DFT results

crystal & system & functional & remark & result \\
\hline
a-In–Ga–Zn–O with cation ratio In:Ga:Zn = 10:1:1 & O atom (bonded to 3 In; 3.23 Å from the defect) at an O vacancy with one H 2.3 Å away (charge -1; as H on metal; the missing O was bonded to 3 In; the metals nearest to the vacant site are In at 1.5 Å, In at 1.9 Å, In at 2.3 Å, In at 3.1 Å and In at 3.5 Å) & r2SCAN & such values missed their lab check; a learned potential made the glass; it may ionize in a larger cell; metals trap two of the electrons, and in HSE06 such forms are almost never as stable as charge +1 & ¹⁷O NMR quadrupolar coupling parameter C_Q 4.46 MHz; η (EFG) 0.37 \\
amorphous InZnO_x (In/Zn = 5/1) & O atom (bonded to 4 In at 2.14 to 2.27 Å), defect-free, quenched sample 3 & LAK on r2SCAN geometries & such values missed their lab check; a learned potential made the glass & ¹⁷O NMR quadrupolar coupling parameter C_Q 1.50 MHz \\
amorphous In-Zn oxide (In:Zn = 1:2) & O atom (bonded to 1 In and 3 Zn; 4.00 Å from the defect) at an O vacancy holding one H (charge -1; as H on metal; the missing O was bonded to 2 In and 2 Zn; nearest metals Zn at 1.9 Å, In at 1.9 Å, Zn at 2.4 Å, In at 2.6 Å and Zn at 3.0 Å) & LAK on r2SCAN geometries & such values missed their lab check; a learned potential made the glass; it may ionize in a larger cell; metals trap two of the electrons, and in HSE06 such forms are almost never as stable as charge +1 & ¹⁷O NMR quadrupolar coupling parameter C_Q -1.73 MHz \\
amorphous InGaO_x (In/Ga = 3/1) & O atom (bonded to 4 In; 2.91 Å from the defect) at interstitial H (charge +1; as a hydroxyl; nearest metals In at 2.4 Å, In at 2.4 Å, In at 2.8 Å, In at 2.9 Å and In at 2.9 Å) & LAK on r2SCAN geometries & such values missed their lab check; a learned potential made the glass & ¹⁷O NMR quadrupolar coupling parameter C_Q -2.29 MHz \\
amorphous InGaO_x (In/Ga = 2/1) & O atom (bonded to 3 Ga at 1.81 to 2.00 Å), defect-free, quenched sample 6 & LAK on r2SCAN geometries & such values missed their lab check; a learned potential made the glass & ¹⁷O NMR quadrupolar coupling parameter C_Q 4.88 MHz \\
amorphous In-Ga-Zn oxide (In:Ga:Zn = 2:3:1) & O atom (bonded to 1 In and 2 Ga at 1.84 to 2.12 Å), defect-free, quenched sample 7 & LAK on r2SCAN geometries & such values missed their lab check; a learned potential made the glass & ¹⁷O NMR quadrupolar coupling parameter C_Q 5.27 MHz \\
amorphous InGaO_x (In/Ga = 1/2) & O atom (bonded to 2 In and 2 Ga at 1.86 to 2.55 Å), defect-free, quenched sample 8 & LAK on r2SCAN geometries & such values missed their lab check; a learned potential made the glass & ¹⁷O NMR quadrupolar coupling parameter C_Q 3.84 MHz \\
a-In–Ga–Zn–O with cation ratio In:Ga:Zn = 1:3:6 & O atom (bonded to 2 Ga and 1 Zn; 2.61 Å from the defect) at an O vacancy (charge +2; the missing O was bonded to 2 Ga and 1 Zn; nearest metals Ga at 2.0 Å, Zn at 2.5 Å, Zn at 3.1 Å, Ga at 3.2 Å and Zn at 3.4 Å) & HSE06 on r2SCAN geometries & such values missed their lab check; a learned potential made the glass; includes a lasting rearrangement of the glass & ¹⁷O NMR quadrupolar coupling parameter C_Q 5.18 MHz \\
amorphous-phase In2O3 & O atom (bonded to 3 In; 3.09 Å from the defect) at an O vacancy (charge 0; the missing O was bonded to 4 In; nearest metals In at 2.0 Å, In at 2.2 Å, In at 2.5 Å, In at 2.5 Å and In at 3.4 Å) & HSE06 on r2SCAN geometries & such values missed their lab check; a learned potential made the glass; it may ionize in a larger cell & ¹⁷O NMR quadrupolar coupling parameter C_Q 5.81 MHz \\
a-In–Ga–Zn–O with cation ratio In:Ga:Zn = 1:2:1 & O atom (of a hydroxyl; neighbours Ga at 1.96 Å (which has 5 O), Ga at 2.22 Å (5 O), In at 2.29 Å (4 O); H at 0.972 Å; 0.97 Å from the defect) at interstitial H (charge -1; as a hydroxyl; nearest metals Ga at 2.5 Å, Ga at 2.5 Å, Ga at 2.8 Å, In at 2.8 Å and In at 3.0 Å) & LAK on r2SCAN geometries & such values missed their lab check; a learned potential made the glass; it may ionize in a larger cell; metals trap two of the electrons, and in HSE06 such forms are almost never as stable as charge +1; includes a lasting rearrangement of the glass & ¹⁷O NMR quadrupolar coupling parameter C_Q -6.11 MHz; η (EFG) 0.54 \\
amorphous InZnO_x (In/Zn = 1/1) & O atom (bonded to 2 In and 2 Zn; 3.58 Å from the defect) at interstitial H (charge +1; as a hydroxyl; nearest metals In at 2.6 Å, In at 2.6 Å, In at 2.8 Å, Zn at 2.9 Å and Zn at 3.1 Å) & r2SCAN & such values missed their lab check; a learned potential made the glass & ¹⁷O NMR quadrupolar coupling parameter C_Q -2.88 MHz; η (EFG) 0.89 \\
amorphous In-Zn oxide (In:Zn = 2:1) & O atom (bonded to 4 In; 2.80 Å from the defect) at an O vacancy (charge 0; the missing O was bonded to 3 In; nearest metals In at 1.7 Å, In at 2.1 Å, In at 3.4 Å, In at 3.6 Å and In at 3.8 Å) & HSE06 on r2SCAN geometries & such values missed their lab check; a learned potential made the glass; it may ionize in a larger cell & ¹⁷O NMR quadrupolar coupling parameter C_Q 1.09 MHz \\